Computed values

crystal & case & method & remark & result \\
\hline
gas-phase dissociative ionization e⁻ + nBuSH → CH3CH2CH2CH2S⁺ (rearranged) + H + 2 e⁻ & parent molecule: 1-butanethiol & B2GP-PLYP-D3(BJ)//ωB97X-D3(BJ) & not checked against measurements & minimum energy thermochemically required for the reaction at 0 K 9.74 eV \\
gaseous BiPh2 & name: diphenylbismuth & ωB97M-V//ωB97X-D3(BJ) & not checked against measurements & vertical IP 6.82 eV; adiabatic IP 6.75 eV; vertical EA 1.37 eV; EA (adiabatic) 1.47 eV; vertical electron detachment energy of the anion 1.47 eV \\
amorphous 2:1:1 indium-gallium-zinc oxide & In atom (bonded to 5 O at 2.07 to 2.31 Å), defect-free, quenched sample 1 & LAK on r²SCAN geometries & such values missed their lab check, which had only other elements; a learned potential made the glass & ¹¹⁵In quadrupolar coupling constant C_Q -246 MHz \\
(311) twin boundary in rutile SnO2 & - & PBEsol & from thin grains and few k-points, so it can be tenths of an eV off; the two grains' band edges are offset, which narrows the gap & calculated electronic band gap 0.75 eV \\